Simulation summary

Be1 Cd2 O3 (space group Cmc21) was studied in DFT (r2SCAN), where its c-axis hole effective mass equals 0.78 m_e, its hole effective mass along b equals 2.2 m_e and its hole effective mass along a equals 7.5 m_e. C17H14O3 (space group Cmc21) was studied in r²SCAN+rVV10, where its c-axis hole effective mass equals 7.0 m_e. Within DFT (r2SCAN), Ag1 F8 K4 Rb3 (space group C2/m) is found to have a c-axis hole effective mass of 22 m_e and a hole effective mass along b of 29 m_e. Within DFT (r2SCAN), layered perovskite KLaTiO4 is found to have an effective hole mass parallel to the ab plane of 5.9 m_e and a c-axis hole effective mass of 29 m_e. S1 Se2 Zr1 (space group P21/m) was studied in r²SCAN+rVV10, where its hole effective mass along b equals 0.53 m_e, its hole effective mass at 5° from the a* axis equals 5.1 m_e and its mh at 5° to [001] equals 10 m_e. Br2 Eu1 Hg1 (space group R-3m) was studied in r²SCAN+rVV10, where its effective hole mass parallel to the ab plane equals 12 m_e. ZnAl2GeN4 (space group I-42m) was studied in DFT (r2SCAN), where its effective hole mass parallel to the ab plane equals 1.1 m_e and its c-axis hole effective mass equals 1.6 m_e. Ba2 Np2 O7 (space group Imma) was studied in DFT (r2SCAN), where its hole effective mass along a equals 2.1 m_e, its hole effective mass along b equals 4.8 m_e and its c-axis hole effective mass equals 9.5 m_e.